Simulation summary

We ran PET-MAD-S 1.6 (machine-learned potential) on a neutral Sb-on-Li antisite (next to 3 In, 6 Li, 4 Na and 1 Sb) in Na2Li4InSb (R-3m) (32-atom cell, from the pure elements) and found that its energy of formation is -0.6 eV.